Computed values

- HfSiO4 [#141], Ta_{Si}: HSE06 (remark: spin-orbit coupling matters here, and is left out; less sure for a partly filled d or f shell; a charge may not be stable; an unsure finite-size correction; the carriers may be the host's own; the host's gap may be too narrow; this method missed its lab check) (4-/5-) transition level above the valence band 6.98 eV, (4-/5-) transition level below the conduction band 0.27 eV
- single Sn adatom on bare CoSi2(111), ending in a Si-Co-Si trilayer: r2SCAN+rVV10 (remark: this method missed its lab check on metal adatoms) E_ads (vs. isolated atom, negative = bound) -4.630 eV
- AlN(0001) with 0.75 F per top-layer Al atom, surface Al atom (bonded to 3 N, and to Cl of the adsorbate; 1.7 Å below the adsorbate-free surface's top heavy atom) beside reacted SiH2Cl2 (split into ClH2Si (on Al and F) and Cl (on Al)), coverage 1.00 per nm²: HSE06 ΔSCF on r2SCAN+rVV10 geometries (remark: its lab check passed, but had no case like this; the slab has an unscreened polarization field; the slab's own field lowers the top's lines by roughly 0.55 eV against the substrate's; its calibration, in a metal, may not carry over; other products may be lower) E_B(Al 2p3/2) (adsorbate-free surface E_vac = 0, calibrated to one experimental line) 79.86 eV
- bare Mo(110) slab, one impact of a neutral 50 eV Ar atom, incident at 55° from the normal, on a line that passes 1.28 Å from Mo at the top and 1.59 Å from Mo at the top, slab at 0 K, depths below the host's highest atom, negative above it: r2SCAN molecular dynamics (remark: one trajectory, not a mean) nearest-neighbor distance of the projectile at t = 26 fs 2.11 Å, nearest-neighbor distance of the projectile at t = 30.4 fs 1.71 Å, nearest-neighbor distance of the projectile at t = 33.3 fs 1.63 Å, nearest-neighbor distance of the projectile at t = 44.8 fs 1.99 Å, nearest-neighbor distance of the projectile at t = 63.6 fs 2.31 Å, nearest-neighbor distance of the projectile at t = 86.5 fs 3.40 Å
- amorphous phase of In-Ga-Zn-O with 10:1:1 cation stoichiometry, O atom (neighbours In at 2.13 Å (which has 4 O), In at 2.21 Å (5 O), In at 2.38 Å (6 O), In at 2.40 Å (5 O); 2.5 Å from the defect) at an O vacancy (charge +2; the missing O was bonded to 4 In; nearest metals In at 2.3 Å, In at 2.5 Å, In at 2.5 Å, In at 3.1 Å and In at 3.6 Å): LAK ΔSCF on r2SCAN geometries (remark: not checked against measurements; a learned potential made the glass; without the cell's charged background, about 0.2 eV higher per unit of positive charge) O 1s XPS binding energy shift vs. the mean over O atoms in the defect-free film 0.44 eV
- reaction of TiH2Br2 with H2 to form TiH3Br and HBr in the gas phase: PBE0-D3(BJ)//ωB97X-D3(BJ) (remark: the same calculation in ωB97M-V missed its lab check on transition metals' reaction enthalpies) 298 K reaction enthalpy 197.0 kJ mol⁻¹
- substitutional H at a top-layer Al site of the Al-terminated NiAl(100) surface, H sits at the side of the vacancy, whose formation is included: rev-vdW-DF2 (remark: this method missed its lab check on pure metals; metastable, as the impurity lies lower away from the site) energy of the impurity at this site relative to the same kind of site 5.7 Å deep (negative means more stable here) -1.82 eV
- hydroxylated monoclinic HfO2(001), with 7.6 bridging OH per nm², band of the bend of OH bonded to two Hf (mixed with the antisymmetric Hf-O stretch of OH bonded to two Hf; the 5th highest in wavenumber of 5 such; one mode per cell) at the reacting site before the step O-H* + HfCl4 → O-HfCl3* + HCl, 1.1 nm² cell: r2SCAN+rVV10 (remark: such values missed their lab check in r2SCAN+rVV10; less sure, as it couples to atoms that were held) harmonic vibrational wavenumber ν̃ 437 cm⁻¹
- distorted form of the adsorbate-free c-TaN(100) surface, Cl atom (in Cl4MoO; bonded to Mo) of reacted MoOCl4 (split into Cl4Mo (on N and Ta) and O (on Ta)), coverage 0.65 per nm²: r2SCAN on r2SCAN+rVV10 geometries (remark: the thin slab distorts; the surface is metastable, as it has a lower form; other products may be lower) ground-state q_Bader(Cl) -0.59 e, final-state Bader charge of Cl, including the core-hole charge 0.03 e, ΔN_Bader of the adsorbate (core-hole state minus ground state, overestimates charge transfer) 0.76
- interstitial carbon near the 4H-SiC(11-20)/SiO2 interface, 0.7 Å into the amorphous SiO2 from interface 2, bonded to 1 C + 1 O at charge +2, bonded to 1 O + 2 Si at charge -2: r2SCAN (remark: one site in one model; a metastable level in HSE06; includes a wider rearrangement of the stack; the same calculation in HSE06 missed its lab check) thermodynamic transition level ε(+2/+1) relative to the 4H-SiC valence band maximum 1.23 eV, thermodynamic transition level ε(+1/0) relative to the 4H-SiC valence band maximum 0.04 eV
- O vacancy near the HfO2/Ga-terminated GaAs(001) interface, 1.1 Å into the amorphous HfO2 from interface 2, the lower cation-terminated (001) face of GaAs against HfO2, at a site bonded to 1 Ga + 2 Hf: r2SCAN (remark: one site in one model; a metastable level in HSE06; the same calculation in HSE06 missed its lab check) (+1/0) charge transition level above the VBM of GaAs 0.02 eV
- interstitial Cl in amorphous In-Zn-O with an In/Zn atomic ratio of 1/1, mean over sites: HISS (remark: a learned potential made the glass; not checked against measurements; a lower hop is often missed; one hop doesn't show how mobile it is) lowest energy barrier for one Cl jump between sites at charge state -1 1.50 eV
- gas-phase dissociation Y(NHMe)3⁺ → Y(NHMe)2 + NHMe⁺ (rearranged): ωB97M-V//ωB97X-D3(BJ) (remark: not checked against measurements) ΔE of dissociation at 0 K 2.48 eV
- Pca2₁ ZrO2 with 6.25% Al on cation sites and 3.12% Cl on anion sites, stress-free, one quasi-random Zr30Al2O62Cl2 cell: HSE06 (remark: not checked against measurements) a-axis lattice constant 5.342 Å, lattice parameter b 5.060 Å, cell length c 5.100 Å
- reaction Ir(C2H4)2(Cp)* → Ir(cyclo[CCHCHCHCH])(C2H4)2* + H* on Ir(111) precovered with 5.6 NH per nm², 1.61 nm² cell: rev-vdW-DF2 (remark: this method missed its lab check on clean surfaces' barriers; the layer rearranges into a lower form than its reference; counts from the reactant's rearranged layer; the search may have missed a lower arrangement of the layer) activation energy from the adsorbed reactant 0.65 eV
- intermediate in the aqueous cleavage of the Ti-N bond of Ti(OH)3-NHTi(OH)3 (a cluster model of the oxidised surface of a nitride of Ti) by NH2OH (by its O), 3 further explicit waters, etchant at 1 mol/L, a path on which the metal first binds the new group; at this point: with the bond whole and a new group other than water on the metal: B3LYP-D4/C-PCM interatomic distance r(Ti-N) for the bond to the departing group 2.092 Å
- sp²-bonded amorphous BN, reaction B-N + H2S → B-SH + H-N of one molecule with one B-N bond, at one 1.41 Å bond picked for a low transition state, with the attacked B bonded to 3 N, and the leaving N to 3 B at angles of 112° and 123° to the bond: PBE0-D3(BJ) on r2SCAN+rVV10 geometries (remark: the glass is a bond-switching model) calculated E_LUMO − E_HOMO at Γ for the starting cell without the molecule 4.03 eV, calculated supercell band gap at Γ with the unreacted molecule nearby 4.04 eV
- InAs, B_{In}, neutral: HSE06 (partly with r2SCAN force constants) + T-matrix (remark: not checked against measurements) lowest-lying phonon scattering resonance frequency, phase-shift derived, sharp or broad 2.8 THz
- wurtzite GaN [P63mc], Ca on Ga's site next to Cd on Ga's site, net spin 1 μB at charge +1 and 0 μB at charge 0: r2SCAN + one-dimensional multiphonon theory with HSE06 coupling (remark: the spin is unsure; may be a broken-symmetry spin state; one charge would lose its carrier to a band; depends on the cell's size; such values missed their lab check badly, and real capture can be far faster) direct multiphonon hole capture cross-section at room temperature, charge state 0 5.5e-17 cm²
- interstitial H in amorphous In-W-O with an In/W atomic ratio of 14/1, 156-atom sample no. 3: HSE06 + transition-state theory with r2SCAN prefactors (remark: a learned potential made the glass; the activation energy is too high, to judge by measurements on In-Ga-Zn oxides) log₁₀(D / cm² s⁻¹) in charge state +1 at 100 °C -19.0, log₁₀(D / cm² s⁻¹) in charge state +1 at 200 °C -15.4, log₁₀(D / cm² s⁻¹) in charge state +1 at 300 °C -13.1, log₁₀(D / cm² s⁻¹) in charge state +1 at 400 °C -11.4
- galena (PbS) [#225], F_{S}: r2SCAN+rVV10 with HSE06 band edges (remark: a further charge may be stable; this method missed its lab check) maximum stable charge state, q_max 1 e, lower limit of the stable charge states 0.00 e
- ZrHfO4 [#65], Pt_{Hf}: DD-RSH-CAM (remark: a charge may not be stable) zero-phonon line for hole capture in charge state -1 3.81 eV, reorganisation energy λ for hole capture by a centre of charge -1 1.84 eV, ⟨ħω⟩ (h⁺ capture, initial q = -1) 59 meV, lower limit of the Huang-Rhys parameter for hole capture at q = -1 30.9, classical barrier height E_b for nonradiative h⁺ capture at q = -1 0.53 eV, E_em (radiative h⁺ capture, initial charge -1) 1.98 eV
- surface formed by adsorbing HCl on bare GaAs(110) at an areal density of 2.2 nm⁻², reaction HCl(g) → HCl(surface, split or whole), 1.35 nm² cell: rev-vdW-DF2//r2SCAN+rVV10 (remark: r2SCAN+rVV10 missed its lab check on metals) coverage-averaged reaction energy, 0 → this coverage -1.20 eV, mean differential reaction energy over the coverage step from 0.7 per nm² to this coverage -1.24 eV
- 2nd intermediate in Si-O cleavage with OH⁻(aq) as the etching species and the Si(OSiH3)F2-OSiH3 cluster standing in for SiO2, 6 further explicit waters, etchant at 1 mol/L, associative path; at this point: adduct: ωB97M-V/SMD//B3LYP-D4 Wiberg index of the scissile Si–O bond to the leaving group 0.55, intrinsic atomic orbital (IAO) charge on the Si center 1.89 e, IAO charge q(O) of the leaving atom -1.00 e
- FE Hf0.5Zr0.5O2(111) (Pca2_1) between (111)-oriented platinum plates with no voltage across them, 6 cation planes thick, ordered alloy, fcc Pt strained to fit the film, abrupt single-domain model, polarization counted from cubic fluorite, with Al in place of all the outermost cations and 1/2 O removed for each outermost cation at its top interface, polarized away from the top interface, planes counted from the interface that the polarization points away from: r2SCAN+rVV10 (remark: not checked against measurements; an electrode reconstructed) Fermi-level density of states of cation layer 1 0.0037 per eV per cation, Fermi-level density of states of cation layer 2 0.0015 per eV per cation, Fermi-level density of states of cation layer 3 6.9e-05 per eV per cation, Fermi-level density of states of cation layer 4 0.00011 per eV per cation, Fermi-level density of states of cation layer 5 0.0019 per eV per cation, Fermi-level density of states of cation layer 6 0.028 per eV per cation
- gas-phase abstraction WH2Cp2 + CF3 → WHCp2 + CHF3: ωB97X-D3(BJ) Hirshfeld stockholder charge on the first product's tungsten atom 0.20 e, r(C–H) for the bond formed in the second product 1.10 Å, Mayer bond order of the second product's new carbon–hydrogen bond 0.99, partial atomic charge of carbon in the second product (Hirshfeld method) 0.21 e
- amorphous SiO2 with 4.1 OH per nm², O atom (in C12H28HfO4; bonded to C and Hf, and to Si of the surface) of reacted Hf(OiPr)4 (split into C9H21HfO3 (on O) and C3H7O (on Si)), coverage 0.34 per nm²: PBEsol ΔSCF on r2SCAN+rVV10 geometries (remark: its lab check passed, but had no case like this; one small patch, and a learned potential made the glass; the surface is metastable, as it has a lower form; other products may be lower) E_B(O 1s) (adsorbate-free surface E_vac = 0, calibrated to one experimental line) 538.11 eV, ΔE_B(O 1s) relative to the substrate line -0.06 eV
- amorphous In-Ga oxide (In:Ga = 2:1), In atom (with a share of the trapped electrons; neighbours O at 2.15, 2.21, 2.34 and 2.45 Å; nearest metal Ga at 3.07 Å; 3.48 Å from the defect) at an O vacancy holding one H (charge -1; as H on metal; the missing O was bonded to 2 In and 1 Ga; nearest metals Ga at 1.8 Å, In at 2.0 Å, In at 2.4 Å, In at 3.4 Å and In at 3.5 Å): LAK ΔSCF on r2SCAN geometries (remark: not checked against measurements; a learned potential made the glass; it may ionize in a larger cell; metals trap two of the electrons, and in HSE06 such forms are almost never as stable as charge +1; includes a lasting rearrangement of the glass; without the cell's charged background, about 0.2 eV higher per unit of positive charge) In 3d XPS binding energy shift vs. the mean over In atoms in the defect-free film -0.65 eV
- gas-phase protolysis MoO2(acac)2 + N2H4 → MoO2(NH2NH)(acac) + Hacac, Hacac: acetylacetone (enol), acac: acetylacetonate: PW6B95-D3(BJ)//ωB97X-D3(BJ) (remark: the same calculation in ωB97M-V missed its lab check on activation energies; the saddle lies below the separated products) enthalpy of the singlet transition state relative to the separated reactants at 298 K 10.6 kJ mol⁻¹
- third transition state in the aqueous cleavage of the Si-Si bond of Si(OH)3-Si(SiH3)3 (a cluster model of silicon) by water, 3 further explicit waters, in pure water, associative path; at this point: 2 H transfers: B3LYP-D4/C-PCM Si–Si_LG distance (LG: leaving group) 4.078 Å, magnitude of the imaginary frequency ν‡ 1090 cm⁻¹
- amorphous In-Ga-Zn oxide (In:Ga:Zn = 3:2:1), In atom (bonded to 5 O; 3.88 Å from the defect) at an O vacancy (charge 0; the missing O was bonded to 4 In; nearest metals In at 1.7 Å, In at 2.1 Å, In at 2.1 Å, In at 2.3 Å and Ga at 3.3 Å): LAK on r2SCAN geometries (remark: such values missed their lab check, which had only other elements; a learned potential made the glass) C_Q (e²qQ/h) of ¹¹⁵In 260 MHz
- hydrogen-terminated silicon (110) with one Si-H bond per top-layer atom, etch step (*Si)(*SiH)2SiH + H2O(g) + H2O(g) → (*SiH)2SiH(OH) + *SiH + H2O(g) (H2O breaking the Si-Si back bond, with a second H2O as the proton's relay), 1.25 nm² cell: HSE06-D3(BJ)//r2SCAN+rVV10 with a CCSD(T) cluster correction (remark: r2SCAN+rVV10 missed its lab check on barriers; a higher saddle may lie on the way; a lower path may exist; the saddle covers only a later part of the step; the saddle covers only part of the step) energy barrier for the back reaction from the adsorbed product complex 1.97 eV